DFT results

PBEsol on HSE06 geometries predicts that the fluorine-fluorine pair (F_N–F_N) in hexagonal GaN (charge +1, spin 1/2, about C1 symmetry, nucleus: Ga with 4 N at 1.94 to 1.95 Å, 3.2 Å from the atom with the most spin) (remark: this charge is never the stable one) has a CQ(⁶⁹Ga) of 3.69 MHz and a local spin population from Voronoi analysis of 0.011 electrons.